Calculated properties

short-circuited Ir(111)/Hf₀.₅Zr₀.₅O₂(111)/Ir(111) capacitor with the film in the ferroelectric Pca2_1 phase, 6 cation planes thick, ordered alloy, fcc Ir strained to fit the film, abrupt single-domain model, polarization counted from cubic fluorite, with 1 O removed for each outermost cation at its top interface, polarized away from the top interface / LDA on r2SCAN+rVV10 geometries (remark: not checked against measurements; includes any change in the interface's reconstruction) / energy change from the stoichiometric interface (relative to O2 at 0 K, uncorrected) 3.63 eV per O removed